Calculated properties

Within DFT (PBE), Ta2W3C2N3 [P3m1] (ε_biax = +1% in the (0001) plane, all other strains zero) is found to have a DOS within ~0.2 eV of E_F of 0.172 states/eV per atom, a strain energy per atom of 5.627 meV per atom and an avg. in-plane stress (+ = tension) of 8.347 GPa.